{"compound": "amorphous InGaZnO4 of low density (4.75 g/cm³)", "system": "24 Zn atoms, defect-free, quenched sample 5", "method": "r²SCAN", "remark": "not checked against measurements; a learned potential made the glass", "average initial-state Zn 1s binding energy shift of the 23 atoms coordinated by 4 O, relative to the average over all Zn atoms [eV]": -0.02}